Computed values

Formula; Symmetry; Case; Theory; Remark; Result; observed
Mo2CuO7; #13; -; DFT-HSE06; -; calculated least direct gap 3.59 eV; -
GaPd2Ba; #59; (001) slab; r2SCAN+rVV10; -; work function 1.99 eV; -
Y2CaO4; #227; Ca vacancy; r2SCAN, against HSE06's band edges; -; defect's deepest level, from the nearer band edge 1.76 eV; -
Nb2CaO4; #57; -; DFT-HSE06; -; "calculated least direct gap 2.40 eV; density 5.52 g/cm³; energy above competing phases 18 meV/atom"; -
Cu2SiTe3; #9; interstitial N atom; r2SCAN+rVV10, against HSE06's band edges; -; defect's deepest level, from the nearer band edge 0.40 eV; -
8H-silicon carbide; -; Mg-for-Si substitution; r2SCAN, against HSE06's band edges; -; "defect's acceptor level, above the valence-band top 0.97 eV; defect's deepest level, from the nearer band edge 1.22 eV"; -
ScCd8Al7Sb8Te8; P1; -; HSEsol; -; volume 31.4 Å³/atom; -
Cu2Ni; #164; (10-10) slab, non-spin-polarized; DFT-PBEsol; -; work function 4.82 eV; -
Zr2Th2N3; #12; neutral N vacancy, μ_N at the N-rich limit; DFT-r2SCAN; -; formation energy 4.08 eV; -
NbSn8Pb7Te16; #8; -; r2SCAN+rVV10; -; "density 7.25 g/cm³; energy above competing phases 56 meV/atom; cohesive energy 3.35 eV/atom; states at Fermi level 0.00 per eV per atom"; -
ordered In0.75Ga0.25Sb; #121; Ge-for-Sb substitution; a hydrogen-like model (on r2SCAN+rVV10's band mass); a hydrogen-like estimate; "defect's acceptor level by DD-RSH-CAM, above the valence-band top 0.02 eV; defect's deepest level by DD-RSH-CAM, from the nearer band edge 0.02 eV"; -
La5Si3O13; P63/m; -; DFT-r2SCAN; -; "elongation of the equilibrium shape 1.47; flatness of the equilibrium shape 1; share of the equilibrium shape on its main form of face 67 %; mean surface energy of the equilibrium shape 0.61 J/m²; formation energy of a 5 nm particle -3.425 eV per atom; sphericity of the equilibrium shape 0.897"; -
ZrMgDy2O6; #14; -; DFT-r2SCAN; -; "density 7.33 g/cm³; energy above competing phases 48 meV/atom"; -
TcU2; #65; non-spin-polarized; r2SCAN+rVV10; -; formation energy 0.07 eV/atom; -
W2Y2O7; #8; -; r2SCAN+rVV10; -; "density 8.32 g/cm³; energy above competing phases 171 meV/atom; cohesive energy 7.01 eV/atom"; -
hafnium germanate; #88; carriers: electrons; DFT-HSE06; -; least vertical distance from the electrons' band to the next, near its edge, in HSE06, up to 5 eV 0.61 eV; -
NiCo2Y2B6; #65; -; DFT-r2SCAN; -; formation energy -0.56 eV/atom; -
scheelite-type potassium pertechnetate; -; -; r2SCAN+rVV10; -; "density 3.43 g/cm³; energy above competing phases -154 meV/atom; cohesive energy 5.03 eV/atom"; -
chalcopyrite copper indium diselenide; #122; -; DFT-r2SCAN; -; "density 5.68 g/cm³; energy above competing phases -36 meV/atom; cohesive energy 3.40 eV/atom"; density 5.75 g/cm³, cohesive energy 3.239 eV per atom (heat of atomization)
lutetium monotelluride; #194; -; r2SCAN+rVV10; -; "density 9.18 g/cm³; cohesive energy 4.83 eV/atom; states at Fermi level 0.639 per eV per atom"; -
RhSm2Ge3; #194; (11-22) slab; DFT-r2SCAN; -; surface energy 1.17 J/m2; -
Cu3Te2; P21/m; -; DFT-r2SCAN; -; formation energy -0.06 eV/atom; -
Al4Ir2Mn; #166; -; DFT-r2SCAN; -; magnetic moment 0.48 μB/atom; -
SnHfO4; #13; -; DFT-r2SCAN; -; "hole self-trapping energy 0.69 eV; depth of the self-trapped hole's level 1.89 eV"; -